DFT results

Calculations on a V_O–H complex near the m-HfO2(001)/a-SiO2 interface (within monoclinic HfO2, 0.2 Å away from interface no. 1) with DFT-r2SCAN (remark: one site in one model; a metastable level in HSE06; the defect moves or rebonds away from this site; includes a wider rearrangement of the stack; its depth differs with its charge; the same calculation in HSE06 missed its lab check) yield a trap level E_t(+1/0) above E_V of monoclinic HfO2 of 4.37 eV and a trap level E_t(0/-1) above E_V of monoclinic HfO2 of 3.18 eV.